DFT results

## AuFe2Zn (space group P4/mmm)
HSE06 results
computed band-gap energy: 0.00 eV